Computed values

PET-OMat-S (machine-learned potential) gives tetragonal HfRh2Ga (I4/mmm) a V/N of 15.6 Å3/atom.
PET-MAD-S 1.6 (machine-learned potential) gives rhombohedral Ca2Cu3Si (R-3m) a V/N of 17.1 Å3/atom.
SevenNet-0+D3(BJ) (machine-learned potential) predicts that tetragonal Sr2ZnTe2F2 (P-4m2) ((100) biaxial strain, ε = +3.6%) has a V/N of 24.7 Å3/atom.
GFN1-xTB (tight binding) gives orthorhombic SnGe (Pmna) a V/N of 28.3 Å3/atom.